Calculated properties

HSE06 on r2SCAN geometries run on a-InGaZnO₄ (cooling rate 3 K/ps), In atom (with a share of the trapped electrons; neighbours O at 2.16, 2.22, 2.24, 2.27 and 2.36 Å; nearest metal Ga at 2.76 Å; 4.39 Å from the defect) at interstitial H (charge -1; as a hydroxyl; nearest metals Zn at 2.3 Å, Zn at 2.5 Å, In at 2.6 Å, In at 2.6 Å and Ga at 3.0 Å) (remark: such values missed their lab check, which had only other elements; a learned potential made the glass; it may ionize in a larger cell; metals trap two of the electrons, and in HSE06 such forms are almost never as stable as charge +1) finished: C_Q (e²qQ/h) of ¹¹⁵In = 143 MHz, quadrupolar asymmetry = 0.74